Simulation summary

Compound & Method & Log10 of the forward rate constant in s⁻¹ (200 °C, per site at unit coverages) & Log10 of the forward rate constant in s⁻¹ (300 °C, per site at unit coverages) & Log10 of the forward rate constant in s⁻¹ (400 °C, per site at unit coverages) & Log10 of the backward rate constant in s⁻¹ (300 °C, per site at unit coverages) \\
\hline
surface reaction Ru(C2H5)* + O* ⟶ Ru(C2H4)* + OH* on the Ru(10-15) slab & harmonic transition-state theory on RPBE//rev-vdW-DF2 & 1.1 & 3.3 & 4.8 & 2.6 \\